Calculated properties

Bi2MnGeS6 (space group R3), neutral S vacancy (V_S) (2-fold site), vs. pure elements, 30 atoms/cell by PBEsol (remark: not the ground state) -> formation energy 1.24 eV
AlPtNb6 (space group Pm-3), Al-site Ge (Ge_Al), 1 out of 4 by PBEsol+DMFT -> largest screened d-shell local moment in the paramagnetic phase 0.179 μB, largest unscreened (instantaneous) d-shell local moment 1.744 μB
Ru3Sc4Si(110) surface (space group P4/mmm), 11.4 Å thin film by PBEsol -> calculated E_gap 0.00 eV
Fe2Co2Ni (space group I4mm) by HSEsol -> mean density of states in a window of roughly ±0.2 eV centred on E_F 0.401 states/eV per atom, spin polarization ratio near the Fermi energy -51.69 %, largest single-site spin moment (m_max) 3.058 μB
CoRh2Hf (space group P4/mmm), neutral Hf-on-Co antisite (Hf_Co), cell size N_atoms = 32 by rMS-RPBEl -> mean density of states in a window of roughly ±0.4 eV centred on E_F 0.671 states/eV per atom, spin polarization ratio near the Fermi energy -33.23 %, total spin moment per cell 14.45 μB, largest single-site spin moment (m_max) 1.943 μB
tetragonal OsCoSr2O6(100) surface, 11.0 Å thin film by r2SCAN (remark: doubtful) -> mean density of states in a window of roughly ±0.2 eV centred on E_F 0.253 states/eV per atom, spin polarization ratio near the Fermi energy 4.67 %, largest single-site spin moment (m_max) 2.748 μB
MoWLa2C3(010) surface (space group Cm), 3.4 Å thin film by HSE06 -> calculated E_gap 0.00 eV
Pb3Mg2S3Se2(11-20) surface (space group R-3m), 6.0 Å thin film by AM05 -> calculated minimum direct band gap 0.288 eV
Be2HgZn3S6 (space group C2), (100) surface, 11.1 Å film by r2SCAN -> E_vac − E_CBM 3.65 eV
BiAgBaSe3(010) surface (space group P21/m), 4.3 Å thin film by r2SCAN -> E_vac − E_CBM 2.98 eV
SnMoNb6 (space group Pm-3), Sn-site As (As_Sn), 1 out of 4 by PET-OMAD-S (machine-learned potential) -> substitution energy E_sub -0.81 eV
LiCNS (space group Pnma), (010) surface, 9.1 Å film by r²SCAN+D3(BJ)-ATM -> E_vac − E_CBM 2.12 eV
NiSrTeO6 (space group P312) by SevenNet-0 (machine-learned potential) -> shear modulus (VRH average) 33.44 GPa, Hill-averaged Young's modulus 88.89 GPa, elastic constant C11 160.4 GPa, elastic constant C12 84.67 GPa, elastic constant C13 53.44 GPa, elastic constant C33 105.6 GPa
IrCaNaH6 (space group F-43m), neutral interstitial H (H_i), cell size N_atoms = 72 by r²SCANh -> calculated width of the largest electronic gap close to E_F 4.188 eV, calculated energy gap between occupied and unoccupied states 0.000 eV
Zr2Pt2GaSb (space group I-42d) by PET-OMAD-S (machine-learned potential) -> average volume per atom 20.3 Å³ per atom
Sc3Ge2 (space group R-3), neutral Sc vacancy (V_Sc) (13-fold site), 30-atom supercell, Sc-rich conditions by r2SCAN -> formation energy 2.33 eV
La2Mg(001) surface (space group Cmcm), 5.7 Å thin film by HSE12s (remark: doubtful: the cells may differ in a second way, such as a distortion that only some of them made, so their differences needn't come from the stated change) -> mean density of states in a window of roughly ±0.2 eV centred on E_F 1.108 states/eV per atom
SrMg2O3 (space group Immm), (010) surface, 4.1 Å film by r²SCAN+D3(BJ)-ATM -> ionization potential 5.10 eV
GaIn2TeSe2, 2D form by HSEsol (remark: doubtful) -> ionization potential 5.99 eV
YWN2 (space group Pnma), (001) surface, 10.4 Å film by PBEsol -> WF 4.37 eV
stannite Cu2ZnSiTe4 (space group I-42m), B substituting for Si, 1 in 4 by r2SCAN -> calculated width of the largest electronic gap close to E_F 0.491 eV, calculated energy gap between occupied and unoccupied states 0.000 eV [measured: undoped Cu2ZnSiTe4 (tetragonal, I-42m): band gap 1.47 eV]
RuTa2CN2 (space group Pm) by HSE06 -> calculated E_gap 0.00 eV
fergusonite TaGdO4 (space group C2/c), O-site Cl (Cl_O) (4-fold site), 1 out of 16 by PBEsol -> substitution energy E_sub 4.84 eV
hcp Ag (space group P63/mmc), substitutional Sn (Sn_Ag), 1 out of 36 by PBEsol (remark: doubtful) -> mean density of states in a window of roughly ±0.4 eV centred on E_F 0.265 states/eV per atom